DFT results

Task: estimate the r²SCAN with HSE06 band edges result for a Li-for-Mg substitution (Li<sub>Mg</sub>) in MgSO<sub>4</sub>·H<sub>2</sub>O in C2/c (Δμ at the growth limit of lowest defect ΔH<sub>f</sub>) (remark: further charges may be stable).
Answer: ΔE<sub>f</sub>(q = 0) with the Fermi energy at the VBM 1.02 eV and ΔE<sub>f</sub>(q = -1) with the Fermi energy at the VBM 3.04 eV